Calculated properties

formula  space group  case  theory  remark  result
gaseous Sc(MeCp)3  -  10 Pa in 100 Pa N2  unimolecular rate theory on ωB97M-V//PBE0-D3(BJ)  this method missed its lab check on main-group rates; faster routes may be missing  log10 of an upper bound on the total one-step unimolecular decomposition rate in s⁻¹ at 100 °C -14.6; log10 of an upper bound on the total one-step unimolecular decomposition rate in s⁻¹ at 200 °C -8.9; log10 of an upper bound on the total one-step unimolecular decomposition rate in s⁻¹ at 300 °C -5.0; log10 of an upper bound on the total one-step unimolecular decomposition rate in s⁻¹ at 400 °C -1.7; temperature at which the maximum estimate of the total one-step unimolecular dissociation rate reaches 0.01 s⁻¹ 390 °C
gas-phase reaction MoF2Cl2⁻ → MoF2Cl + Cl⁻  -  -  ωB97M-V//ωB97X-D3(BJ)  not checked against measurements  energy of dissociation at 0 K 2.37 eV
wurtzite ZnO with 25% Be on the cation sublattice  -  (0001) film, biaxial strain ε = +2%, one quasi-random cation arrangement in a Zn36Be12O48 cell  PBEsol  not checked against measurements  piezoelectrically stiffened longitudinal sound velocity along the c axis 6.66 km/s
RuO4 adsorbed on a bare RuO2(110) slab  -  non-dissociative adsorption, θ = 0.85 nm⁻²  r2SCAN+rVV10  the slab's magnetism is unchecked; the slab's magnetism is probably much exaggerated  shortest bond length between an O atom of the adsorbate and an Ru atom of the surface 1.96 Å; largest Ru-O bond length change upon adsorption 0.114 Å
a-InGaZnO4 with an OH site density of 6.9 sites/nm²  -  reaction aniline → NHPh* + H* (by N-H scission), 10 Pa gas pressure, 1.16 nm² cell  transition-state theory on rev-vdW-DF2//r2SCAN+rVV10  this method missed its lab check on sticking probabilities; one patch of a glass that a learned potential made; the slab has a lower form; with estimated vibrations  activation energy for reaction out of the adsorbed state from the Arrhenius equation at 250 °C 0.43 eV; log10 of the first-order rate constant for reaction of the adsorbed species, in s⁻¹, at 250 °C 9.2; log kb (base 10, backward reaction, s⁻¹) at 250 °C 7.4; log₁₀ of the forward reaction rate per surface site (s⁻¹) at 250 °C, back reaction ignored 3.3
β-Si3N4  No. 176  substitutional Nb on the Si site  HSE06  less sure for a partly filled d or f shell; the host's gap may be too narrow; this method missed its lab check  (+/0) defect level above the top of the valence band 2.55 eV; (+/0) defect level below the bottom of the conduction band 3.21 eV; (0/−) defect level above the top of the valence band 3.91 eV; (0/−) defect level below the bottom of the conduction band 1.86 eV; (−/2−) defect level above the top of the valence band 5.14 eV; (−/2−) defect level below the bottom of the conduction band 0.62 eV
zinc-blende GaP  -  substitutional Ti on the Ga site, N_defect = 1e20 cm^-3, charge state +1, free-carrier scattering omitted  r2SCAN + T-matrix and Boltzmann transport  this method missed its lab check on dopants that give free carriers  phonon thermal conductivity at 300 K with the defect's mass mismatch but unchanged force constants 92.3 W/m·K
reaction Al(N(CH3)2)(CH3)* → Al(N(CH3)2)* + CH3* on Al/Sc-terminated Al3Sc(111)  -  -  optB88-vdW//rev-vdW-DF2  this method puts whole depositions too far uphill  reaction energy E_rxn, non-interacting separate adsorbates 0.69 eV
gaseous Mo(NtBu)Br2  -  name: dibromo(tert-butylimido)molybdenum  ωB97M-V//ωB97X-D3(BJ)  not checked against measurements; a ground state's spin is unsure  adiabatic EA 1.70 eV; anion VDE 2.35 eV
gaseous CHF=CH  -  name: 2-fluorovinyl radical  CCSD(T)//ωB97X-D3(BJ)  -  adiabatic EA 1.56 eV
a vacancy of O at the 180° domain wall on (010) in polar orthorhombic (Pca21) HfO2  -  with the tetragonal pattern kept and the polar layers in register, at -1% biaxial strain across the polar axis, charge +2, defect at (0.25, 0.25, 0.25) of the non-polar parent's cell, 4-fold O site, one defect per 53 Å² of wall, wall moving with oxygen staying in its cation tetrahedron  r2SCAN on r2SCAN+rVV10 geometries  not checked against measurements; the wall slides freely from some places; uncorrected for its images' field, which can attract the wall  overall migration barrier of the domain wall past the defect in the easier direction 1.045 eV; largest overall uphill energy for the domain wall to get past the defect, harder of the two directions 1.045 eV
SiCl4 on SH/H-terminated Ge(100)-(2×1), one of each per dimer, with the SH groups all on one side of the dimer row  -  non-dissociative adsorption, θ = 0.78 nm⁻²  r2SCAN+rVV10  -  deformation energy of the surface 0.01 eV; E_def(adsorbate) 0.00 eV; adsorbate-surface interaction energy E_int at the adsorbed geometry -0.32 eV; dispersion component of the adsorption energy from the nonlocal correlation functional -0.24 eV; change in vibrational zero-point energy (ZPE) due to adsorption 0.01 eV; ω_max of the adsorbate (harmonic) 610 cm^-1
pristine (0001) facet of α-phase Al2O3  -  S atom (bonded to H and C, and to Al of the surface) of intact adsorbed MeSH, surface coverage 0.73 nm⁻²  HSE06 ΔSCF on r2SCAN+rVV10 geometries  its lab check passed, but had no case like this  S 2p3/2 BE (vs. E_vac of the adsorbate-free surface, one-point calibration to experiment) 170.20 eV
protonolysis reaction SiCl4(g) + H2O(g) → SiCl3OH(g) + HCl(g)  -  -  PW6B95-D3(BJ)//ωB97X-D3(BJ)  the same calculation in ωB97M-V missed its lab check on activation energies  enthalpic barrier at 298 K from infinitely separated reactants along the singlet reaction path 86.3 kJ/mol
metal-insulator-metal stack (amorphous ZrO2, TiN(001) electrodes, O excess of 5.2 atoms/nm²)  -  O atom (bonded to 4 Zr at 2.06 to 2.53 Å; 4.1 Å into the amorphous ZrO2 from the electrode's outer plane) in a stack  r2SCAN ΔSCF  atoms' shifts narrowly missed their lab check; one small model of the interface; the shift's zero is unsure by a few tenths of an eV  O 1s XPS chemical shift referenced to the average binding energy of amorphous ZrO2 sites 3 to 5.5 Å from the metal 0.21 eV
(dimethylamino)silane on clean Ru(0001)  -  coverage 0.99 per nm², reacted: split into SiC2H6N (on Ru) and 3 × H (on Ru), 3 Si-H bonds opened  r2SCAN+rVV10  -  dispersion component of the adsorption energy from the nonlocal correlation functional -0.49 eV
electron-impact cracking of WF5(SH) gas to WF5⁺ + SH + 2e⁻  -  -  ωB97M-V//ωB97X-D3(BJ)  not checked against measurements  thermodynamic threshold (T = 0 K) 11.35 eV
gas-phase reaction Ti(SiMe3)(NMe2)3 → Ti(NMe2)3 + SiMe3  -  -  a collision-limit estimate on r2SCAN-D4//PBE0-D3(BJ)  not checked against measurements  log10 of an upper bound on the high-pressure rate constant in s⁻¹ at 200 °C -4.8; log10 of an upper bound on the high-pressure rate constant in s⁻¹ at 300 °C -0.6; log10 of an upper bound on the high-pressure rate constant in s⁻¹ at 400 °C 2.4
interstitial H near the interface of SiO2 on Si(001) under 1.5% biaxial tension  -  0.4 Å into the amorphous SiO2 from interface 1, bonded to 1 Si at charge +1, bonded to 1 H at charge -1  HSE06  one site in one model; the defect moves or rebonds away from this site; its depth differs with its charge  net spin moment of the cell at charge -1 0.00 Bohr magnetons; shortest bond length of the H atom, to H, charge state -1 0.744 Å; IAO partial charge on H (charge state -1) -0.01 e
adsorbate-free Ir(111)  -  C atom (in CH3Zn; bonded to 3 H and Zn) of reacted ZnMe2 (split into CH3Zn (on Ir) and CH3 (on Ir)), surface coverage 0.98 nm⁻²  r2SCAN+rVV10  other products may be lower  bond length d(C-H) 1.09 Å; bond length d(C-Zn) 1.93 Å; z − z(top heavy atom of the adsorbate-free surface) 4.0 Å
reactant complex of the gas-phase oxidative addition Rh(MeCp) + HCl → RhH(MeCp)Cl  -  2S+1 = 3  ωB97X-D3(BJ)  -  distance between the Cl and H atoms whose bond is broken in the reaction 1.29 Å; Mayer bond order of the reaction's scissile Cl–H bond 0.95; Rh–Cl distance (bond formed in the reaction) 2.44 Å; Rh-Cl MBO (bond formed on reaction) 0.37; Rh–H distance (bond formed in the reaction) 3.08 Å; Rh-H MBO (bond formed on reaction) 0.00
non-polar orthorhombic (Pbcn) Hf0.5Zr0.5O2 with Ga on 3.12% of the cation sites and Ta on 3.12% of the cation sites  -  stress-free, one quasi-random Hf15Zr15GaTaO64 cell  r2SCAN+rVV10  -  ECN(Ta) 5.8; mean bond length at Ta sites 1.984 Å; ECN(O) 2.9; mean bond length at O sites 2.080 Å
pair of neutral Li and Be atoms in vacuum  -  lowest electronic state found, relative to the separated-atom limit  scalar-relativistic PBE0  not checked against measurements  pair potential V(r) at r = 0.25 Å 261.6 eV; pair potential V(r) at r = 0.3 Å 185.7 eV; pair potential V(r) at r = 0.35 Å 134.4 eV; pair potential V(r) at r = 0.4 Å 98.85 eV; pair potential V(r) at r = 0.45 Å 73.77 eV; pair potential V(r) at r = 0.5 Å 55.89 eV
4H-SiC  -  substitutional vanadium on the Si site complexed with interstitial F, 4H polytype, charge +2, Cs symmetry, atom: the defect's F, with 1 C and 1 V as neighbours  r2SCAN  -  ωE (stiffest axis, all other atoms clamped) 758 cm^-1; middle principal Einstein frequency of the atom with the rest of the lattice held fixed 194 cm^-1; lowest principal Einstein frequency of the atom with the rest of the lattice held fixed 164 cm^-1
a 3-layer stack of MoSi2N4 in AbBcBbA BaAcAaB AbBcBbA stacking  -  sites lettered from the bottom, anions in capitals  optB86b-vdW  not checked against measurements  mean electrostatic potential at the atomic positions in layer 2 referenced to that in layer 1 (bottom layer counted first) 5.2 mV; mean electrostatic potential at the atomic positions in layer 3 referenced to that in layer 2 (bottom layer counted first) -5.2 mV
bare Mo(110)  -  ordered monolayer of the alkyne C20H38 (R-C≡CH → RCC* + ½ H2, R = octadecyl), 4.09 molecules per nm², 2 per cell  rev-vdW-DF2  not checked against measurements  ΔE_rxn per molecule (vs uncoated surface + gas, negative if favourable) -4.81 eV; reaction energy per unit area relative to the uncoated surface and gas-phase molecules (negative = favorable) -19.7 eV/nm²; work function of the bare surface 4.83 eV
oxygen vacancy in amorphous Ga–Zn–O (Ga:Zn = 1:5)  -  simulation cell of 150 atoms, sample ID 5  HISS  a learned potential made the glass; not checked against measurements  migration energy for long-range transport measured from the global-minimum site, charge state +2 1.56 eV
Ti at the Σ9 (111)/(-1-15)[1-10] ATGB of fcc Cu  -  site of lowest segregation energy, one solute atom per 1.00 nm²  r2SCAN  -  nearest Cu neighbour distance from the Ti solute 2.55 Å; q_Bader of the Ti solute 1.40 e; Hirshfeld magnetic moment of the titanium solute 0.00 Bohr magnetons; Voronoi volume of the Ti solute 13.2 Å^3
Pca21-phase HfO2 in which Si fills adjacent cation planes normal to a in turn, on 12.5% of the cation sites  -  polarization flipped uniformly in a stress-free Hf28Si4O64 cell, polar layers and nonpolar spacers trading roles  r2SCAN+rVV10  this method missed its lab check; real films switch at far lower fields  intrinsic Ec from the steepest slope of the path (forward) 13.8 MV/cm; intrinsic switching field from the maximum slope of the energy path, backward 16.4 MV/cm
gaseous MoCl(OMe)⁻  -  sextet, anion of: chloro(methoxo)molybdenum  ωB97M-V//ωB97X-D3(BJ)  -  change in electronic energy from sextet to quartet 0.25 eV
aqueous half-reaction [MoF3(OH)(H2O)2] + e⁻ ⇌ [MoF3(OH)(H2O)2]⁻  -  -  r2SCAN-D4/SMD//B3LYP-D4 with no outer waters and a literature proton hydration energy  the same calculation in ωB97M-V/SMD missed its lab check; the method's mean absolute error on like measurements is 0.26 V  standard-state reduction potential referenced to SHE -0.95 V
gaseous SnF4(NH3)  -  name: amminetetrafluorotin  binary-encounter-Bethe (BEB) theory on Hartree-Fock orbitals with an ωB97M-V threshold  not checked against measurements  total ionisation cross section σ_ion for 200 eV electrons 8.17 Å²; total ionisation cross section σ_ion for 500 eV electrons 5.35 Å²; total ionisation cross section σ_ion for 1000 eV electrons 3.39 Å²